Simulation summary

compound, system, theory, remark, result
CHOH adsorbed on the Ir(211) surface with 1.6 preadsorbed EtCp ligands per nm², 1.82 nm² cell, optB88-vdW//rev-vdW-DF2, the same calculation in rev-vdW-DF2 missed its lab check on clean surfaces, "formation energy (against CH4(g), H2O(g) and H2(g)) 0.42 eV"
[Al(CH3CH(CH2)CH3)3F] adsorbed on the RuAl(110) slab with both Al and Ru in its terminating layer, -, optB88-vdW//rev-vdW-DF2, the same calculation in rev-vdW-DF2 missed its lab check, "formation energy (against Al(s), CH4(g), HF(g) and H2(g)) 3.98 eV"
NH2 adsorbed on Ru(0001) precovered with 2.9 CH2CHCH2 per nm², 1.02 nm² cell, r²SCAN+rVV10//rev-vdW-DF2, the same calculation in rev-vdW-DF2 missed its lab check on clean surfaces, formation energy (against NH3(g) and H2(g)) -0.69 eV; change in adsorption energy from the clean surface (positive if weaker) 0.12 eV
interstitial H near the interface of HfO2/SiO2 on Si(001), "1.4 Å into the amorphous SiO2 from interface 1, the upper (001) face of Si against SiO2, bonded to 2 Si at charge +1, bonded to 1 Si at charge -1, Fermi level at the VBM of Si, against H2 molecules", HSE06, one site in one model; its rebonding leaves an atom further out short of a bond; not checked against measurements, formation energy (charge 0) 1.12 eV; formation energy (charge -1) 1.96 eV